Calculated properties

formula & theory & remark & E$_{a}$ relative to separately adsorbed reactants [eV] \\
\hline
*AlH(CH$_{3}$)$_{2}$ + *CoCl$_{2}$ → *AlH(CH$_{3}$)$_{2}$Cl + *CoCl on the mixed Al/Co-terminated CoAl(110) surface & rev-vdW-DF2 & this method missed its lab check; the program warned about an electronic state; close to its periodic image, so may depend on the cell's size; only an estimate, as no saddle converged; further bonds break past the saddle & 0.18 \\